DFT results

Q: What does PBEsol give for a Ti₄CuAl₃(112̄0) slab (No. 160) (film thickness 4.3 Å)?
A: The theoretical band gap is 0.00 eV.

Q: What does HSE06 give for a Ca₂PtO₄(100) slab (No. 55) (film thickness 11.4 Å)?
A: The theoretical band gap is 1.62 eV.